formula, space group, system, functional, result
trigonal Ca2BaTe3, P-3m1, CB electrons, HSE06 + SOC, Seebeck coefficient at 900 K (doping 1e+18 per cm³) -625 μV/K; Seebeck coefficient at 900 K (doping 1e+19 per cm³) -427 μV/K; Seebeck coefficient at 900 K (doping 1e+20 per cm³) -235 μV/K; Seebeck coefficient at 900 K (doping 1e+21 per cm³) -77 μV/K
rhombohedral NbInMg2O6, R3, -, r2SCAN, band gap's slope at 300 K (by vibrations at a fixed lattice) -0.63 meV/K; band gap's zero point shift (by vibrations at a fixed lattice) -550 meV; band gap's shift at 300 K (by vibrations at a fixed lattice) -640 meV
triclinic Rb2Ni(H2P2O7)2·2H2O, P-1, -, r2SCAN+U, isochoric specific heat at 298 K 0.690 J/(g K)
orthorhombic VTi3C4, Cmmm, -, r2SCAN, mean linear thermal expansion (1000 K) 9.1 ppm/K; mean linear thermal expansion (1300 K) 9.2 ppm/K